Calculated properties

tetragonal Pt5GeSi (space group P4/mmm) / DFT-r2SCAN / maximum ρλ over the transport axes 44.5 ×10⁻¹⁶ Ω m²
orthorhombic SrNiAl4 (space group Cmcm) / DFT-r2SCAN / maximum ρλ over the transport axes 28.3 ×10⁻¹⁶ Ω m²
hexagonal Zr4ZnC2Sb (space group P-6m2) / DFT-r2SCAN / maximum ρλ over the transport axes 28.4 ×10⁻¹⁶ Ω m²
monoclinic Ba2AgZn2 (space group C2/m) / DFT-r2SCAN / maximum ρλ over the transport axes 33.7 ×10⁻¹⁶ Ω m²
orthorhombic TbAl (space group Pbcm) / DFT-r2SCAN / maximum ρλ over the transport axes 53.8 ×10⁻¹⁶ Ω m²
orthorhombic Ba2Au5Al5 (space group Amm2) / DFT-r2SCAN / maximum ρλ over the transport axes 33.1 ×10⁻¹⁶ Ω m²
rhombohedral Hf2SnN (space group R3m) / DFT-r2SCAN / maximum ρλ over the transport axes 33.3 ×10⁻¹⁶ Ω m²
orthorhombic Mg2Pt3In (space group Cmmm) / DFT-r2SCAN / maximum ρλ over the transport axes 23.8 ×10⁻¹⁶ Ω m²
orthorhombic LaZn2AsN (space group Cmcm) / DFT-r2SCAN / maximum ρλ over the transport axes 172 ×10⁻¹⁶ Ω m²
hexagonal Pd6Ag2Ge (space group P-62m) / DFT-r2SCAN / maximum ρλ over the transport axes 17.7 ×10⁻¹⁶ Ω m²
tetragonal Ni4In (space group I4/m) / DFT-r2SCAN / maximum ρλ over the transport axes 10.1 ×10⁻¹⁶ Ω m² / transport spin polarization 69 %
tetragonal Ba2Pt4Ga3Sb (space group P-4m2) / DFT-r2SCAN / maximum ρλ over the transport axes 56.2 ×10⁻¹⁶ Ω m²
Ag6GaSb (space group P4/mmm) / DFT-r2SCAN / maximum ρλ over the transport axes 18.0 ×10⁻¹⁶ Ω m²
hexagonal La16Al13 (space group P-62m) / DFT-r2SCAN / maximum ρλ over the transport axes 61.5 ×10⁻¹⁶ Ω m² / transport spin polarization 1 %
SrCu2BS4 (space group I-42m) / DFT-r2SCAN / maximum ρλ over the transport axes 32.0 ×10⁻¹⁶ Ω m² / transport spin polarization -10 %
orthorhombic La5RuSi2 (space group Pbam) / DFT-r2SCAN / maximum ρλ over the transport axes 32.0 ×10⁻¹⁶ Ω m²
monoclinic Mg8PdBi2 (space group C2/m) / DFT-r2SCAN / maximum ρλ over the transport axes 52.3 ×10⁻¹⁶ Ω m²
orthorhombic SrLaPtAu (space group Amm2) / DFT-r2SCAN / maximum ρλ over the transport axes 20.2 ×10⁻¹⁶ Ω m²
tetragonal ZrInSn2 (space group P4/mmm) / DFT-r2SCAN / maximum ρλ over the transport axes 14.7 ×10⁻¹⁶ Ω m²
monoclinic BiGaCrO5 (space group C2/c) / r²SCAN+U / maximum ρλ over the transport axes 249 ×10⁻¹⁶ Ω m² / transport spin polarization 100 %
monoclinic ZnGa4Al2 (space group P2_1/m) / DFT-r2SCAN / maximum ρλ over the transport axes 15.7 ×10⁻¹⁶ Ω m²
monoclinic Zr4Ti2Sn3C3 (space group C2/c) / DFT-r2SCAN / maximum ρλ over the transport axes 29.8 ×10⁻¹⁶ Ω m²
BaMg4Sn2 (space group P42/mnm) / DFT-r2SCAN / maximum ρλ over the transport axes 31.4 ×10⁻¹⁶ Ω m²
monoclinic Ba2ZnF7 (space group C2/c) / DFT-r2SCAN / maximum ρλ over the transport axes 174 ×10⁻¹⁶ Ω m² / transport spin polarization -100 %
La4Ir2Br (space group R-3m) / r²SCAN+rVV10 / maximum ρλ over the transport axes 66.8 ×10⁻¹⁶ Ω m²
Cr3Ni5 (space group Cmmm) / DFT-r2SCAN / maximum ρλ over the transport axes 13.0 ×10⁻¹⁶ Ω m² / transport spin polarization -5 %
orthorhombic Ca3Pd3Tl2Pb (space group Amm2) / DFT-r2SCAN / maximum ρλ over the transport axes 23.8 ×10⁻¹⁶ Ω m²
tetragonal Ba2Rh3IrSn4 (space group P-4m2) / DFT-r2SCAN / maximum ρλ over the transport axes 81.4 ×10⁻¹⁶ Ω m²
tetragonal Mo4Ga20Te (space group I4/m) / DFT-r2SCAN / maximum ρλ over the transport axes 41.6 ×10⁻¹⁶ Ω m²
SrPt2Sn2 (space group P4/nmm) / DFT-r2SCAN / maximum ρλ over the transport axes 48.5 ×10⁻¹⁶ Ω m²
orthorhombic V6PtGa (space group Amm2) / DFT-r2SCAN / maximum ρλ over the transport axes 18.0 ×10⁻¹⁶ Ω m² / transport spin polarization -1 %
monoclinic NiPd6Pt2 (space group C2/m) / DFT-r2SCAN / maximum ρλ over the transport axes 10.6 ×10⁻¹⁶ Ω m² / transport spin polarization 21 %